| formula | space group | system | method | remark | result |
|---|---|---|---|---|---|
| MnPd6Ni | P4/mmm, No. 123 | lithium-for-palladium substitution (Li_Pd) (next to 2 Mn, 2 Ni and 8 Pd), site fraction 1/24 | r2SCAN meta-GGA | - | a-axis lattice constant 3.851 angstrom; c lattice constant 7.770 angstrom; ⟨d⟩ from the doped site to its 12 NNs 2.708 angstrom |
| Al2B4N5P | R3, No. 146 | - | rev-vdW-DF2 | - | atomic volume 11.1 Å³/atom |
| Ru3Te8 | R-3, No. 148 | - | vdW-DF2 | - | calculated occupied-unoccupied gap 0.000 eV |
| Ti2Fe3Sb2 | R3m, No. 160 | arsenic-for-antimony substitution (As_Sb) (13-fold site), site fraction 1/8 | PET-OMat-S+D3(BJ) (machine-learned potential) | - | energy of substitution -0.46 eV |
| Ta5Pd | P4/mmm | neutral H interstitial, 24-atom cell | DFT (PBEsol) | - | average DOS within approximately ±0.4 eV of the Fermi level 0.885 states/eV per atom |
| In2Al6AsSb7 | P3m1, No. 156 | neutral vacancy on the antimony sublattice (V_Sb) (site 5 of 7), 48-atom supercell, referenced to the pure elements | r2SCAN meta-GGA | - | defect formation enthalpy ΔHf 4.04 eV |
| MgZrN2 | I41/amd, No. 141 | (110) facet, 4.7 Å slab | HISS | - | E_vac − E_CBM 2.96 eV |
| SrAg2GeSi | I4mm | (100) surface, 4.4 Å film | HISS | - | electron work function 3.31 eV |
| CuSe2 | P63/mmc, No. 194 | (10-10) facet, 9.8 Å slab | HSE06 hybrid DFT | doubtful: it includes the strain energy of another functional's geometry | surface energy 0.14 J/m^2 |
| ScPdNi2 | P4/mmm | - | DFT (PBEsol) | - | average DOS within approximately ±0.4 eV of the Fermi level 0.934 states/eV per atom; spin polarization around the Fermi energy -23.01 %; maximum site-projected spin moment 0.233 μ_B |
| YCu3O4 | Pm-3n, No. 223 | neutral vacancy on the yttrium sublattice (V_Y), 32-atom supercell | rMS-RPBEl | - | average DOS within approximately ±0.4 eV of the Fermi level 0.439 states/eV per atom |
| TaVB4 | P6/mmm | (11-20) surface, 9.1 Å film | optPBE-vdW | - | average DOS within approximately ±0.2 eV of the Fermi level 0.389 states/eV per atom |
| Ba2SrMgO | P4/mmm, No. 123 | - | r2SCAN meta-GGA | - | average DOS within approximately ±0.4 eV of the Fermi level 0.748 states/eV per atom |
| ZrAgAl | P-6m2, No. 187 | (11-20) facet, 6.7 Å slab | r2SCAN meta-GGA | - | average DOS within approximately ±0.2 eV of the Fermi level 0.813 states/eV per atom |
| LaIrAl2 | R3m, No. 160 | nickel-for-iridium substitution (Ni_Ir), site fraction 1/16 | rev-vdW-DF2 | doubtful: it includes the strain energy of another functional's geometry | energy of substitution 1.00 eV |
| MgSc2In | Fm-3m, No. 225 | zinc-for-magnesium substitution (Zn_Mg), site fraction 1/8 | HSE06 hybrid DFT | - | energy of substitution -0.51 eV |